Calculated properties

We ran r²SCAN+rVV10 on a surface Pt atom (bonded to 9 Pt, and to O of the adsorbate; level with the adsorbate-free surface's top heavy atom; one of 3 alike) beside intact adsorbed O2 on bare Pt(111) (coverage 0.94 per nm²) and found that its smallest bond length d(Pt–Pt) is 2.69 angstrom, its longest Pt–Pt bond is 3.03 angstrom and its Pt–O bond length to the adsorbate is 2.13 angstrom.